First-principles data

HSE06 ΔSCF run on a-HfO2/a-InGa3Zn2O8 stack, added C atom (bonded to 1 H at 1.10 Å, 2 O at 1.39 to 1.42 Å and 1 Ga at 2.04 Å; 0.9 Å into the amorphous InGa3Zn2O8 from the interface) at C on O's site with added H (charge +3; 0.7 Å into the amorphous InGa3Zn2O8 from the interface) in a stack (remark: atoms' shifts narrowly missed their lab check; one small model of the interface; includes a wider rearrangement of the stack; atoms move off their sites; a lower structure may be missing) finished: core-level C 1s binding energy (from the valence band maximum of amorphous InGa3Zn2O8, calibrated to one measured line) = 284.37 eV
r²SCAN+rVV10 run on single Ag atom adsorbed on Pt(111), unreacted with the surface (remark: this method missed its lab check; the program warned about an electronic state) finished: binding energy against the free atom (positive if bound) = 3.06 eV
B2GP-PLYP-D3(BJ)//ωB97X-D3(BJ) run on the gas-phase dissociative electron attachment e⁻ + 1,3-C4H6 → CH2CHCCH2 + H⁻, parent molecule: 1,3-butadiene (remark: not checked against measurements) finished: thermochemical threshold energy at 0 K = 3.71 eV
HSE06-D3(BJ)//r²SCAN+rVV10 run on NH2/NH3-terminated AlN(0001), with NH2 on 3/4 and NH3 on 1/4 of the topmost Al atoms, reaction N-H* + SiMe2(NMe2)2 → N-SiMe2(NMe2)* + HNMe2 (SiMe2(NMe2)2 = bis(dimethylamino)dimethylsilane), 1.00 nm² cell (remark: r2SCAN+rVV10 missed its lab check on barriers; the polar slab has an unscreened field) finished: activation barrier (from the adsorbed state) = 2.58 eV, transition-state energy (relative to the separated reactants) = 1.98 eV
r²SCAN run on Si vacancy with added H near the interface of SiO2 on the polar faces of 4H-SiC, 3.2 Å into the 4H-SiC from interface 1, the Si face, (0001), of 4H-SiC against SiO2 (remark: one site in one model; the defect moves or rebonds away from this site; the same calculation in HSE06 missed its lab check) finished: transition level above valence band of 4H-SiC (+1/-1) = 0.83 eV
r²SCAN-D4/SMD//B3LYP-D4 run on the aqueous cleavage of the Si-O bond of SiF2-O in the ring SiF2O(SiH2O)2 (a cluster model of strained SiO2) by HF, 3 further explicit waters, etchant at 1 mol/L, associative path (remark: this method missed its lab check) finished: Gibbs energy of the reactant complex relative to the separated reactants (25 °C) = 16.8 kJ/mol, Gibbs energy of the first transition state relative to the separated reactants (Si-F forms and 2 H transfers, 25 °C) = 36.2 kJ/mol, Gibbs energy of the intermediate relative to the separated reactants (adduct, 25 °C) = 19.5 kJ/mol, Gibbs energy of the second transition state relative to the separated reactants (Si-O breaks and H transfer, 25 °C) = 33.3 kJ/mol, Gibbs energy of the product complex relative to the separated reactants (25 °C) = 3.8 kJ/mol
PBE0-D3(BJ)//ωB97X-D3(BJ) run on gas-phase dissociative electron attachment e⁻ + acac → CH3CCHC(O)CH3 + O⁻, parent molecule: the neutral radical of the acetylacetonato ligand (remark: not checked against measurements) finished: thermochemical threshold energy at 0 K = 4.06 eV
harmonic transition-state theory on optB88-vdW//rev-vdW-DF2 run on decomposition of the HCl adsorbate to Cl and H adatoms on mixed Al/Rh-terminated RhAl(110) (remark: the same calculation in rev-vdW-DF2 missed its lab check on barriers) finished: log10 of the forward rate constant in s⁻¹ (200 °C) = 11.5, log10 of the forward rate constant in s⁻¹ (300 °C) = 11.6, log10 of the forward rate constant in s⁻¹ (400 °C) = 11.7, log10 of the backward rate constant in s⁻¹ (300 °C, per site at unit coverages) = 0.4, log10 of the reaction probability per collision from the gas (300 °C) = -0.2
HSE06 on r²SCAN geometries run on amorphous In-Ga-Zn-O (In:Ga:Zn = 2:1:3), O atom (neighbours Ga at 1.84 Å (which has 4 O), Zn at 1.92 Å (2 O), Zn at 2.08 Å (5 O), Zn at 2.18 Å (4 O); 3.16 Å from the defect) at an O vacancy holding two H (charge 0; as two H on metals; the missing O was bonded to 1 In and 2 Zn; nearest metals Zn at 2.2 Å, In at 2.2 Å, Zn at 2.4 Å, In at 2.9 Å and Zn at 3.2 Å) (remark: such values missed their lab check; a learned potential made the glass) finished: quadrupole coupling C_Q of ¹⁷O = 3.45 MHz, field-gradient asymmetry η = 0.31
PBE0-D3(BJ)//ωB97X-D3(BJ) run on the gas-phase dissociative electron attachment e⁻ + C2F5Br → CF2BrCF2⁻ (as loosely held pieces) + F, parent molecule: bromopentafluoroethane (remark: not checked against measurements) finished: thermochemical threshold energy at 0 K = 2.44 eV
binary-encounter-Bethe (BEB) theory on Hartree-Fock orbitals with an ωB97M-V threshold run on gaseous BH(NEtMe), name: (ethylmethylamido)hydridoboron (remark: not checked against measurements) finished: peak total electron-impact ionization cross section = 12.4 Å², electron energy at the peak of the ionization cross section = 74 eV
r²SCAN+rVV10 run on bare Mo(110), reaction Mo(PhEt)2 → C16H19Mo* + H* (by C-H scission; Mo(PhEt)2 = bis(ethylbenzene)molybdenum) at a full inhibitor layer of ethanol (bound by EtOH → C2H5O* + ½ H2; 5.9 per nm²), 1.54 nm² cell (remark: an unconfirmed saddle) finished: Bader charge of the reacting C atom at the transition state = -0.28 e, Bader charge of the reacting H atom at the transition state = -0.17 e
B2GP-PLYP-D3(BJ)//ωB97X-D3(BJ) run on the gas-phase dissociative ionization e⁻ + GeCl3(NH2) → GeCl3⁺ + NH2 + 2 e⁻ (remark: not checked against measurements) finished: thermochemical threshold energy at 0 K = 12.01 eV
PBEsol ΔSCF on r²SCAN+rVV10 geometries run on bare Si(100) in the p(2×2) buckled-dimer reconstruction, Mg atom (bonded to 4 C, and to 2 Si of the surface) of intact adsorbed MgCp2, coverage 0.85 per nm² (remark: not checked against measurements; partly dissociated, with a bond stretched by over 18%) finished: core-level Mg 2p3/2 binding-energy shift (relative to Mg bonded to 10 C in gaseous MgCp2) = -0.69 eV
rev-vdW-DF2 run on Al3Sc(111) slab with one Cu atom substituted at the Sc site 4.9 Å below its Al/Sc-terminated surface (remark: this method missed its lab check on pure metals) finished: substitution energy (Cu taken from solid Cu, Sc returned to solid Sc) = 2.56 eV
ωB97M(2)//PBE0-D3(BJ) run on gas-phase reaction ZnH(SH) → Zn + H2S (remark: not checked against measurements) finished: reaction enthalpy at 298 K = 75.4 kJ/mol
harmonic transition-state theory on RPBE//rev-vdW-DF2 run on reaction acac* → CH3CCHC(CH3)O* + O* on Al-terminated θ-CuAl2(001), acac: acetylacetonate finished: log10 of the backward rate constant in s⁻¹ (300 °C, per site at unit coverages) = 0.8
PBEsol ΔSCF on r²SCAN+rVV10 geometries run on silanol-terminated SiO2 (α-cristobalite, (101) face) with 4.9 single ≡Si–OH sites per nm², C atom (in C3H9Al; bonded to 3 H and Al; C-Al 1.96 Å; one of 2 alike) of the adsorbed product of the step O-SiMe3* + Al2Me6 → O-Al2Me5* + SiMe4 (earlier: SiMe3(NMe2) binds at O-H and loses NMe2 as HNMe2), coverage 0.61 per nm² (remark: its lab check passed, but had no case like this; the product may have lower forms) finished: core-level C 1s binding energy (from the vacuum level of the adsorbate-free surface, calibrated to one measured line) = 289.11 eV
r²SCAN+rVV10 run on freestanding (110)-oriented rutile GeO2 (P42/mnm) film 6 cation layers thick, bare (remark: not checked against measurements; the k-mesh can miss a band edge) finished: ionisation energy (mean of both faces) = 8.21 eV, electron affinity (mean of both faces) = 6.05 eV, calculated band gap (counting any surface states) = 2.16 eV
PBEsol + Boltzmann transport with a constant mean free path run on intermetallic Ca2Au2Pb (space group P4/mbm, no. 127), r2SCAN structure (remark: the same calculation in r2SCAN missed its lab check; the mean Hall coefficient's sign depends on the scattering that is assumed) finished: ordinary weak-field Hall coefficient at 295 K (negative if electron-like) (field along a) = -0.805 ×10⁻¹⁰ m³/C, ordinary weak-field Hall coefficient at 295 K (negative if electron-like) (field along c) = 2.39 ×10⁻¹⁰ m³/C, ordinary weak-field Hall coefficient at 295 K (negative if electron-like) (averaged over directions) = 0.260 ×10⁻¹⁰ m³/C
PBE0-D3(BJ) run on the gas-phase reaction Ti(OiPr)4 + H2S → Ti(OiPr)3(SH) + iPrOH finished: magnitude of the transition state's imaginary frequency = 829 cm-1, S-H distance in the transition state (breaking bond) = 1.607 Å, Ti-O distance in the transition state (breaking bond) = 1.967 Å, O-H distance in the transition state (forming bond) = 1.222 Å, Ti-S distance in the transition state (forming bond) = 2.882 Å
HSE06 (partly with r²SCAN force constants) + T-matrix and Boltzmann transport run on alpha-Al2O3, As_Al, neutral, 1e20 defects/cm³ (remark: the same calculation in r2SCAN missed its lab check) finished: lattice thermal conductivity at 300 K (perpendicular to c) = 27.8 W/(m K), lattice thermal conductivity at 300 K (along c) = 28.4 W/(m K)
harmonic transition-state theory on rev-vdW-DF2 run on SiH2F(a) → SiH2(a) + F(a) on the Rh(211) facet (remark: this method missed its lab check on barriers; only an estimate, as no saddle converged) finished: log10 of the backward rate constant in s⁻¹ (300 °C, per site at unit coverages) = 6.3
RPBE at r²SCAN's lattice run on monoclinic HfO2, N_i-H_i, charge 0, C1 symmetry, local vibrational mode: the highest of 4, mainly a stretch of N-H finished: harmonic wavenumber = 3340 cm-1